Calculated properties

* elementary step SiBr3I* + * → SiBr3* + I* on NbSi2(10-12) with Si termination: harmonic transition-state theory on r2SCAN+rVV10//rev-vdW-DF2 (remark: the same calculation in rev-vdW-DF2 missed its lab check on barriers) 200 °C forward rate constant, log10(k/s⁻¹) 10.3, 300 °C forward rate constant, log10(k/s⁻¹) 10.7, 400 °C forward rate constant, log10(k/s⁻¹) 11.0, log10 of the reverse rate coefficient in s⁻¹ per surface site at 300 °C, for unit coverages of the reacting species -3.1, log10 of the reactive sticking coefficient at 300 °C -1.1
* non-crystalline InGaZnO4, O atom (bonded to 4 In; 3.06 Å from the defect) at interstitial H (charge +1; as a hydroxyl; nearest metals Ga at 2.3 Å, Zn at 2.5 Å, Zn at 2.5 Å, In at 2.6 Å and Zn at 2.7 Å): LAK on r2SCAN geometries (remark: such values missed their lab check; a learned potential made the glass) ¹⁷O quadrupole coupling C_Q (eQV_zz/h) 3.45 MHz
* Al-doped antipolar orthorhombic Pbca Hf0.5Zr0.5O2 with 6.25% Al on the cation sites and 1.56% charge-compensating O vacancies on the O sites, epitaxially strained to the (001) plane of the polar phase at +3% biaxial strain, in its own lowest-energy orientation, single Hf15Zr15Al2O63 SQS: r2SCAN+rVV10 effective number of nearest neighbors of Al 4.7, d_mean(Al), bond length 1.920 Å, effective number of nearest neighbors of Hf 6.8, d_mean(Hf), bond length 2.152 Å, effective number of nearest neighbors of Zr 6.5, d_mean(Zr), bond length 2.159 Å
* bare W(110), reaction HfI4 → HfI3* + I* at a full inhibitor layer of pyridine (bound by pyridine → C5H4N* + ½ H2; 4.7 per nm²), 1.48 nm² cell: rev-vdW-DF2//r2SCAN+rVV10 (remark: not checked against measurements; the inhibitors move aside, over an unknown barrier) reaction energy with the products still adsorbed, referenced to the separated reactants 0.30 eV
* AlN, oxygen substitutional on nitrogen neighboring a vacancy on the nitrogen sublattice, charge -2, atom: Al with 2 N at 2.09 to 2.11 Å, 3 Al at 2.53 to 2.54 Å and 1 O at 2.59 Å, 1.3 Å from the defect: PBEsol ΔSCF on r2SCAN geometries (remark: such values missed their lab check, which had only other elements) Al 2p BE shift vs. pristine crystal -2.34 eV
* RuAl in Pm-3m, interstitial carbon, CH4 and H2 partial pressures of 1 bar each, compound formation neglected: r2SCAN (remark: not checked against measurements) base-10 logarithm of the solid solubility of carbon at 100 °C in atoms per matrix atom -23.4, base-10 logarithm of the solid solubility of carbon at 400 °C in atoms per matrix atom -10.6, base-10 logarithm of the solid solubility of carbon at 800 °C in atoms per matrix atom -4.4
* rhombohedral Sb2Te3, aluminum substitutional on antimony: HSE06 Al–Te nearest-neighbour bond length for charge 0 2.79 Å, distance of the Al atom from the lattice site, charge 0 0.20 Å
* Si(100)-2×1 surface saturated with H–Si–Si–OH dimers, all oriented the same way within a row, F atom (bonded to Si of the surface; one of 2 alike) of reacted SF6 (split into F4S (with no bond to the surface) and 2 × F (on Si)), surface coverage 0.85 nm⁻²: r2SCAN ΔSCF on r2SCAN+rVV10 geometries (remark: not checked against measurements; other products may be lower) F 1s XPS chemical shift referenced to the F atom bonded to S in the free SF6 molecule -4.72 eV, initial-state contribution to the F 1s core-level shift relative to F bonded to S in gas-phase SF6 -2.31 eV, electronic relaxation part of the fluorine 1s XPS shift, referenced to F attached to S in SF6 vapour -2.41 eV
* the gas-phase dissociative electron attachment e⁻ + ScCl2(SMe) → ScCl2 + SMe⁻: CCSD(T)//ωB97X-D3(BJ) (remark: not checked against measurements) thermodynamic energy threshold E_thr at 0 K 2.21 eV
* H adatom on a freestanding GaTe monolayer: HSE06 (remark: the same atoms are lower as another defect; such sites, shapes and spins missed their lab check) μ_spin, net, at charge +1 0.0 μ_B, d(H–Te) to the nearest neighbour at q = +1 1.66 Å, elevation of the hydrogen atom above the sheet's outer plane of atoms with charge +1 1.21 Å, net atomic charge of H from Bader analysis, charge state +1 -0.15 e, μ_spin, net, at charge 0 1 μ_B, d(H–Te) to the nearest neighbour at q = 0 1.74 Å
* OH-terminated α-cristobalite SiO2(101), 4.9 single SiOH/nm², reaction O-SiMe2(NMe2)* + H2O2 → O-SiMe2(OOH)* + HNMe2 (co-reactant's ligand exchange; following O-H* + SiMe2(NMe2)2 → O-SiMe2(NMe2)* + HNMe2; the grafted Si is bonded to one O of the surface), in-plane supercell area 1.63 nm²: transition-state theory on ωB97M-V//r2SCAN+rVV10 with a CCSD(T) cluster correction (remark: r2SCAN+rVV10 missed its lab check on barriers; a higher saddle may lie on the way; a lower path may exist) log10 k_ads→TS (k in s⁻¹) at 100 °C 0.3, log10 k_ads→TS (k in s⁻¹) at 200 °C 2.8, log10 k_ads→TS (k in s⁻¹) at 300 °C 4.5, log10 k_ads→TS (k in s⁻¹) at 400 °C 5.7
* Ruddlesden-Popper phase Ba2TiO4, (001)-oriented film under -2% biaxial strain, space group I4/mmm, axes of the ideal Ruddlesden-Popper cell with a ≤ b, single domain, 0 K, constant strain: r2SCAN+rVV10 with PBEsol's Born charges and ε∞ (remark: this method missed its lab check) avg. static dielectric constant κ 69.2, zero-frequency dielectric constant for E ⊥ film plane 21.8, static relative permittivity along the a axis 92.9, b-axis static dielectric constant 92.9, static dielectric constant along c 21.8
* the reaction SiOC(CH3)(CHC(CH3)(O))* → acac* + Si* on Ni(111), acac: acetylacetonate: harmonic transition-state theory on rev-vdW-DF2 (remark: this method missed its lab check on barriers) 200 °C forward rate constant, log10(k/s⁻¹) 5.9, 300 °C forward rate constant, log10(k/s⁻¹) 7.1, 400 °C forward rate constant, log10(k/s⁻¹) 8.1, log10 of the reverse rate coefficient in s⁻¹ per surface site at 300 °C, for unit coverages of the reacting species 10.0
* amorphous In-Ga-Zn oxide (In:Ga:Zn = 1:1:2), Zn atom (neighbours O at 1.81, 1.89 and 1.91 Å; nearest metal In at 2.99 Å; 3.75 Å from the defect) at an O vacancy holding one H (charge 0; as H on metal; the missing O was bonded to 3 In and 1 Zn; nearest metals Zn at 1.9 Å, In at 2.2 Å, In at 2.8 Å, In at 3.4 Å and Zn at 3.8 Å): HSE06 on r2SCAN geometries (remark: not checked against measurements; a learned potential made the glass; the isotropic part lacks core polarization; this form is never the stable one in HSE06) isotropic part of the ⁶⁷Zn hyperfine interaction -17.4 MHz, smallest-magnitude principal value of the ⁶⁷Zn hyperfine tensor -13.6 MHz, intermediate-magnitude principal value of the ⁶⁷Zn hyperfine tensor -17.5 MHz, largest-magnitude ⁶⁷Zn A-tensor principal component -21.0 MHz
* TaF3 adsorbed on the (10-12) facet of TaSi2 with Si as the terminating layer: r2SCAN+rVV10//rev-vdW-DF2 (remark: the same calculation in rev-vdW-DF2 missed its lab check on binding energies; some starts fell apart, so it may be short-lived) adsorption free energy in the harmonic approximation at 200 °C and 10 Pa -2.09 eV, adsorption free energy in the harmonic approximation at 300 °C and 10 Pa -1.83 eV, adsorption free energy in the harmonic approximation at 400 °C and 10 Pa -1.56 eV
* Ge–Si bond oxidation by peracetic acid in water (GeH(SiH3)(OH)–SiH3 cluster model of SiGe), multistep oxidation in 1 M etchant with 3 extra explicit solvent waters: r2SCAN-D4/SMD//B3LYP-D4 (remark: this method missed its lab check) ΔG of the reactant complex vs. separated reactants (25 °C) 15.1 kJ mol⁻¹, Gibbs free energy change at 25 °C from the separated reactants to transition state 1 (Si-O bond-forming step) 67.5 kJ mol⁻¹, ΔG of the pre-cleavage intermediate measured from the separated reactants at 25 °C 46.8 kJ mol⁻¹, Gibbs energy of the second transition state relative to the separated reactants (Ge-O forms, Ge-Si breaks, O-O breaks and 2 H transfers, 25 °C) 36.5 kJ/mol, ΔG of the product complex vs. separated reactants (25 °C) -420.3 kJ mol⁻¹
* single gas-phase pair of neutral Ga and Ag atoms, lowest-lying state found, measured from the free-atom dissociation limit: scalar-relativistic MP2 (remark: not checked against measurements) interaction energy ΔE_int at 2.2 Å -1.881 eV
* the gas-phase dissociative ionization e⁻ + SO2(OH) → SO(OH)⁺ + O + 2 e⁻: B2GP-PLYP-D3(BJ)//ωB97X-D3(BJ) (remark: not checked against measurements) thermodynamic energy threshold E_thr at 0 K 12.47 eV
* β-Si3N4(0001) passivated by 6.0 NH2 and 6.0 NH per nm², etch step (*N)2(*NH)Si(NH2) + H2O(g) → (*N)2(*NH)Si(OH) + NH3(g) (H2O replacing NH2), 1.50 nm² slab cell: ωB97M-V//r2SCAN+rVV10 (remark: r2SCAN+rVV10 missed its lab check on barriers) activation energy Ea, referenced to the adsorbed state 1.65 eV, transition state energy with respect to the separated reactants 1.26 eV, barrier for the reverse step, starting from the adsorbed products 2.19 eV
* single gas-phase pair of neutral P and Ga atoms, lowest-lying state found, measured from the free-atom dissociation limit: scalar-relativistic Hartree-Fock (remark: not checked against measurements) interaction energy ΔE_int at 1.1 Å 45.94 eV, interaction energy ΔE_int at 1.2 Å 30.96 eV, interaction energy ΔE_int at 1.3 Å 20.82 eV, interaction energy ΔE_int at 1.4 Å 13.83 eV, interaction energy ΔE_int at 1.5 Å 9.033 eV, interaction energy ΔE_int at 1.6 Å 5.810 eV
* GaAs, arsenic–gallium divacancy, charge +1, spin 1/2, about Cs symmetry, nucleus: Ga with 4 As at 2.44 to 2.50 Å, 5.91 Å from the atom with the most spin, mean of 2 alike: DD-PBE0 on HSE06 geometries (remark: sensitive to the k-mesh; the isotropic part lacks core polarization) Fermi contact term for ⁶⁹Ga 42.8 MHz, axial hyperfine coupling constant b of ⁶⁹Ga (with A∥ = a + 2b) 7.02 MHz
* *BH2F → *BHF + *H over Rh(211): rev-vdW-DF2 (remark: not checked against measurements) ΔE_rxn (species adsorbed separately) 0.50 eV
* one Hf atom on free-standing monolayer 1T-PtS2 with one S vacancy in the upper face: HSE06+rVV10 on r2SCAN+rVV10 geometries (remark: the same calculation in r2SCAN+rVV10 missed its lab check; a lower state that displaces an atom of the sheet isn't counted; a site away from the opening is lower) Eb at the lowest-energy site, relative to the free atom (positive = bound) 8.29 eV, ΔE_min (ref. adatom on pristine sheet) -2.38 eV
* gaseous BH2(OMe)⁺, doublet, cation of: methoxyborane: ωB97X-D3(BJ) B–H distance (center to ligand) 1.232 Å, boron–oxygen distance 1.271 Å, θ(H–B–H) 112 degrees, H–B–O valence angle 124 degrees
* the reaction Ru(Me-amd)2(CO)2* + H* → Ru(Me-amd)(CO)2* + HMe-amd* on Ru(0001) precovered with 5.0 H per nm², 1.59 nm² cell, HMe-amd: N,N'-dimethylacetamidine, Me-amd: N,N'-dimethylacetamidinate: harmonic transition-state theory on rev-vdW-DF2 (remark: this method missed its lab check on clean surfaces' barriers; the saddle has no imaginary mode on a rigid slab; the search may have missed a lower arrangement of the layer; the barrier may be too low, as DFT didn't follow the whole path; DFT didn't follow the whole path; may be too fast, as any rise to the separated fragments isn't counted) log₁₀(k1/s⁻¹), forward step, per site with θ = 1 for each adsorbed reactant, T = 200 °C 5.4, log₁₀(k1/s⁻¹), forward step, per site with θ = 1 for each adsorbed reactant, T = 300 °C 6.8, log₁₀(k1/s⁻¹), forward step, per site with θ = 1 for each adsorbed reactant, T = 400 °C 7.8
* SiH2(OH)-SiF3 + HO2⁻ reaction in water (Si–Si bond oxidation, silicon cluster model), multistep oxidation in 1 M etchant with 3 extra explicit solvent waters: PBE0-D3(BJ)/SMD//B3LYP-D4 (remark: this method missed its lab check; the change with temperature is unreliable) log10 k (Eyring, per bond, k in s⁻¹, 80 °C, 1 M etchant) 9.3
* one Pt atom on free-standing monolayer 1T-HfSe2 with two Se vacancies, one in each face and as close as they can be: rev-vdW-DF2 on r2SCAN+rVV10 geometries (remark: not checked against measurements; may not be converged; the empty opening is metastable; leaving the opening costs more) out-of-plane migration barrier through the layer from the landing site 0.95 eV
* gas-phase reaction B(OiPr)3 + HF → BF(OiPr)2 + iPrOH: PBE0-D3(BJ) absolute value of the TS imaginary frequency 876 cm⁻¹, RTS(F-H) for bond breaking 1.225 Å, RTS(B-O) for bond breaking 1.520 Å, length of the incipient O-H bond at the first-order saddle point 1.134 Å, length of the incipient B-F bond at the first-order saddle point 1.805 Å
* TiO2 in the rutile structure with Hf occupying 1 of the Ti sites in 8 formula units, P-1 film in (101) orientation, in-plane lattice locked to RuO2, ideal rutile coordinate system, one domain, fixed cell at 0 K: r2SCAN+rVV10 with PBEsol's Born charges and ε∞ (remark: this method missed its lab check; a very soft mode makes the permittivity uncertain normal to the film; for one orientation of the dopants; undoped rutile TiO2 comes out much too soft) avg. static dielectric constant κ 235, zero-frequency dielectric constant for E ⊥ film plane 392, static relative permittivity along the a axis 260, b-axis static dielectric constant 164, static dielectric constant along c 281
* Si28B6P4O75 glass (a borophosphosilicate with Si, B and P in the atomic proportions 14:3:2), reaction Si-O + H2 → Si-H + H-O of one molecule with one Si-O bond, one typical bond, r = 1.62 Å, θ(Si–O–Si) = 143°, nearest neighbors of attacked Si: 4 O, of leaving O: 2 Si: r2SCAN on r2SCAN+rVV10 geometries (remark: not checked against measurements; the glass is a bond-switching model) relative energy ΔE of the reactant complex (free gas + empty glass = 0) 0.10 eV
* single gas-phase pair of neutral V and Tc atoms, lowest-lying electronic state obtained: scalar-relativistic r2SCAN highest occupied orbital eigenvalue εH at 0.6 Å -3.19 eV, highest occupied orbital eigenvalue εH at 0.7 Å -3.78 eV, highest occupied orbital eigenvalue εH at 0.8 Å -3.98 eV, highest occupied orbital eigenvalue εH at 0.9 Å -3.86 eV, highest occupied orbital eigenvalue εH at 1 Å -3.77 eV, highest occupied orbital eigenvalue εH at 1.1 Å -3.73 eV
* elementary step CH3C* + * → CH2C* + H* on CoSi2(111) with Si termination: optB88-vdW//rev-vdW-DF2 (remark: not checked against measurements) ΔE_rxn (species adsorbed separately) 0.06 eV